Compound; Space group; Case; Method; Remark; ΔE_f [eV]
Fe (iron); I4/mmm; neutral H at an interstitial site (H_i), 32-atom cell, μ_i = μ_i(pure element); DFT (PBE); -; 0.19
ordered PbSe0.5Te0.5; P1; neutral Te on the Pb site (TePb) (site 5 of 6), 24-atom cell, μ_i = μ_i(pure element); WC; doubtful: it includes the strain energy of another functional's geometry; 1.74
In2Ga2AsSb3; R3m; neutral Ga vacancy (next to 1 As and 3 Sb), 32-atom cell, from the pure elements; PET-OMAD-S (machine-learned potential); -; 2.31
ordered Hf0.5Zr0.5C; R-3m; neutral Zr on the Hf site (ZrHf), 28-atom cell, μ_i = μ_i(pure element); PBE+rVV10L; doubtful: it includes the strain energy of another functional's geometry; 0.21
ordered GaP0.75As0.25; Amm2; neutral interstitial P (P_i), 32-atom cell, μ_i = μ_i(pure element); DFT (r2SCAN); -; 3.86
NiAs-type NiTe; P63/mmc; neutral Te-on-Ni antisite, under +0.5% of biaxial strain in the (0001) plane, 32-atom cell, Te-rich; DFT (r2SCAN); -; 3.17
TiSn3S4Te4; R3m; neutral S vacancy (next to 3 Sn), 24-atom cell, from the pure elements; DFT (r2SCAN); doubtful: it includes the strain energy of another functional's geometry; 1.24
NbMoGe4; Pmc21; neutral vacancy on the Mo sublattice (VMo), 24-atom cell, μ_i = μ_i(pure element); DFT (PBE); doubtful: it includes the strain energy of another functional's geometry; 2.00
InGaNAs; R3m; neutral vacancy on the Ga sublattice (VGa), 28-atom cell, μ_i = μ_i(pure element); DFT (PBEsol); -; 2.47
Ti2CuAl; Pmmm; neutral Cu vacancy, 32-atom cell, from the pure elements; DFT (PBE); -; 2.04
ordered Ta0.5Nb0.5C; P-6m2; neutral interstitial Ta (Ta_i), 32-atom cell, μ_i = μ_i(pure element); DFT (PBE); doubtful: it includes the strain energy of another functional's geometry; 5.67
ZrMoS3Te; P3m1; neutral vacancy on the S sublattice (VS) (site 1 of 6), 36-atom cell, μ_i = μ_i(pure element); PBE+D3(BJ); -; 2.82
ZrGe5N8; R-3m; neutral Zr-on-Ge antisite (4-fold site), 28-atom cell, from the pure elements; DFT-LDA; -; -2.91
ZnSiN2 (zinc silicon nitride); R3m; neutral vacancy on the N sublattice (VN) (next to 1 Si), 28-atom cell, μ_i = μ_i(pure element); DFT-LDA; doubtful: it includes the strain energy of another functional's geometry; 2.80
CsCl-type RuGa; -; neutral vacancy on the Ga sublattice (VGa), 32-atom host supercell, Ru-rich regime; PET-OMat-S (machine-learned potential); -; 2.42
Y3AlN4; P-43m; neutral vacancy on the Al sublattice (VAl), 32-atom cell, μ_i = μ_i(pure element); DFT (PBE); doubtful: it includes the strain energy of another functional's geometry; 6.43